First-principles data

With r2SCAN, we obtain for MoMgCa₂O₆ (space group C2/m, no. 12) an electron effective mass along the b axis of 0.94 m_0, an effective electron mass at 4° to the c direction of 1.5 m_0 and an electron eff. mass (4° off the (100) normal) of 12 m_0.
Calculations on LaAg₃(CN)₆·3H₂O (space group P6₃/mcm, no. 193) with r²SCAN+rVV10 yield an effective mass of conduction electrons within the a–b plane of 0.38 m_0 and an electron effective mass along c of 15 m_0.
Calculations on Mg30ZnVO32 (space group P4/mmm) with r²SCAN+U yield an effective mass of conduction electrons within the a–b plane of 0.39 m_0 and an electron effective mass along c of 0.36 m_0.
Calculations on ordered Na₀.₆₂₅Li₀.₃₇₅Br (space group R-3m, no. 166) with r2SCAN yield an effective mass of conduction electrons within the a–b plane of 0.35 m_0 and an electron effective mass along c of 0.34 m_0.
With r²SCAN+rVV10, we obtain for BiCa₂Ba₂SbS (space group I4mm, no. 107) an effective mass of conduction electrons within the a–b plane of 0.19 m_0 and an electron effective mass along c of 1.3 m_0.
With r2SCAN, we obtain for Cu₃TeS₃Br (space group R3m, no. 160) an effective mass of conduction electrons within the a–b plane of 0.91 m_0 and an electron effective mass along c of 0.74 m_0.
Calculations on BiLaNaKO₅ (space group P4/nmm, no. 129) with r2SCAN yield an effective mass of conduction electrons within the a–b plane of 0.47 m_0 and an electron effective mass along c of 0.64 m_0.
With r²SCAN+rVV10, we obtain for Ag₂CeCs₂S₄ (space group C2/m, no. 12) an electron effective mass along the b axis of 7.9 m_0.
Calculations on TiZrCa₂O₆ (space group P2₁/c, no. 14) with r2SCAN yield an electron effective mass along the b axis of 1.2 m_0, an electron effective mass perpendicular to the ab plane of 1.2 m_0 and an electron effective mass along the a axis of 1.3 m_0.
With r2SCAN, we obtain for Cu₂Ca₅N₄ (space group P4/ncc, no. 130) an effective mass of conduction electrons within the a–b plane of 0.75 m_0 and an electron effective mass along c of 3.5 m_0.
Calculations on Tl3Bi2PuSe6 (space group C2/m) with r²SCAN+rVV10 yield a m_e* (7° from [10−1]) of 0.24 m_0, an electron effective mass along the b axis of 1.1 m_0 and a m_e* (12° from [101]) of 1.6 m_0.
Calculations on ReCs₂IBr₅ (space group I4mm, no. 107) with r²SCAN+rVV10 yield an effective mass of conduction electrons within the a–b plane of 1.7 m_0.